Simulation summary

1. intermetallic Fe₃Ni₃Pt₈In₂ [No. 42]: OFR2 (remark: doubtful: it includes the strain energy of another functional's geometry) Fe₃Pt₄In–Ni₃Pt₄In mixing energy (Pmmm endmembers as reference) -42.56 meV per atom